{"compound": "third transition state in the aqueous oxidation of the Ge-Si bond of Ge(OH)F2-SiH3 (a cluster model of SiGe) by HO2⁻", "system": "3 further explicit waters, etchant at 1 mol/L, multistep oxidation; at this point: 2 Ge-O bonds form and O-O breaks", "method": "ωB97M-V/SMD//B3LYP-D4", "intrinsic atomic orbital (IAO) charge on the Ge center [e]": 1.00, "leaving Si atom charge (IAO) [e]": 1.02, "Wiberg bond index (WBI) for the incipient Ge–O bond": 0.33}